DFT results

baddeleyite-type hafnium dioxide, point defect Cd_Hf, charge -1, spin 1/2, about C1 symmetry, nucleus: Hf with 7 O at 2.04 to 2.25 Å, 2.13 Å from the atom with the most spin by DD-PBE0 on HSE06 geometries (remark: this charge is never the stable one; the isotropic part lacks core polarization) => isotropic component of the ¹⁷⁷Hf hyperfine tensor -16.9 MHz, ¹⁷⁷Hf anisotropic hyperfine parameter b (A∥ = a + 2b) -0.73 MHz